Computed values

Q: What does r2SCAN meta-GGA give for a Ga atom (bonded to 4 O; 3.79 Å from the defect) at an O vacancy (charge +2; the missing O was bonded to 3 In and 1 Ga; nearest metals In at 2.2 Å, Ga at 2.3 Å, In at 2.5 Å, In at 2.6 Å and Ga at 3.8 Å) in amorphous In-Ga mixed oxide with a molar In-to-Ga ratio of 1:1 (remark: such values missed their lab check; a learned potential made the glass)?
A: The NQCC C_Q for Ga-71 is -24.0 MHz and the asymmetry ηQ of the quadrupole coupling tensor is 0.14.

Q: What does RPBE//rev-vdW-DF2 give for CH3C(CH3)O adsorbed on the Mo(110) surface (remark: the same calculation in rev-vdW-DF2 missed its lab check on binding energies)?
A: The harmonic Gibbs free energy of adsorption at 10 Pa and 200 °C is 0.68 eV, the harmonic Gibbs free energy of adsorption at 10 Pa and 300 °C is 0.96 eV and the harmonic Gibbs free energy of adsorption at 10 Pa and 400 °C is 1.24 eV.

Task: estimate the HSE06 on r2SCAN geometries result for an In atom (bonded to 5 O and 1 H; to 6 O without the defect; 2.03 Å from the defect) at an O vacancy holding two H (charge 0; as two H on metals; the missing O was bonded to 2 In, 1 Ga and 1 Zn; nearest metals Ga at 2.1 Å, In at 2.2 Å, Zn at 2.3 Å, In at 2.5 Å and Zn at 3.2 Å) in InGaZnO4 with an amorphous structure (remark: such values missed their lab check, which had only other elements; a learned potential made the glass).
Answer: nuclear quadrupole interaction constant C_Q(¹¹⁵In) 167 MHz

Q: What does r2SCAN meta-GGA give for an O atom (bonded to 3 Ga; 2.76 Å from the defect) at interstitial H (charge -1; as H on metal; nearest metals Ga at 1.6 Å, Ga at 2.5 Å, Ga at 2.8 Å, Ga at 3.0 Å and Ga at 3.3 Å) in amorphous Ga-Zn oxide (Ga:Zn = 5:1) (remark: such values missed their lab check; a learned potential made the glass; usually not the lowest form at this charge)?
A: The ¹⁷O quadrupolar coupling constant C_Q is 5.39 MHz and the asymmetry ηQ of the quadrupole coupling tensor is 0.83.